First-principles data

Crystal	Case	Theory	Remark	Result
gas-phase abstraction Ru(C6H6)(chd) + Cl → Ru(cyclo[CH2CHCHCHCHCH])(C6H6) + HCl	chd: 1,3-cyclohexadiene	transition-state theory with Eckart tunneling on PBE0-D3(BJ)//ωB97X-D3(BJ)	not checked against measurements; in ωB97M-V at 300 °C it's limited by collisions, so only an upper bound; overstated, as the saddle lies below the reactants	log10 k at 100 °C (high-pressure limit, k in cm³ molecule⁻¹ s⁻¹) -9.4; log10 k at 200 °C (high-pressure limit, k in cm³ molecule⁻¹ s⁻¹) -9.4; log10 k at 300 °C (high-pressure limit, k in cm³ molecule⁻¹ s⁻¹) -9.3; log10 k at 400 °C (high-pressure limit, k in cm³ molecule⁻¹ s⁻¹) -9.3
amorphous In-Ga-O with In:Ga = 3:1	O atom (neighbours Ga at 1.80 Å (which has 4 O), In at 2.16 Å (6 O), In at 2.18 Å (5 O); 2.98 Å from the defect) at an O vacancy (charge +2; the missing O was bonded to 2 In and 1 Ga; nearest metals In at 2.5 Å, In at 2.6 Å, Ga at 2.9 Å, Ga at 3.1 Å and In at 3.5 Å), 1 eV broadening, energy scale calibrated to ZnO's measured peak	LAK with a full core hole on r²SCAN geometries	such values missed their lab check; a learned potential made the glass	leading-edge position of the O K-edge XAS at σ_abs = 0.25 Mb 531.36 eV; intensity-weighted mean energy of the O K-edge absorption (528–548 eV) 538.34 eV; E_peak (O K-edge XAS, peak 1 of 4) 533.4 eV; energy of the 2nd of 4 peaks in the O K-edge XANES 536.1 eV; hν at O K-edge XAS peak 3 of 4 538.3 eV; O K-edge NEXAFS peak position (4th of 4) 540.4 eV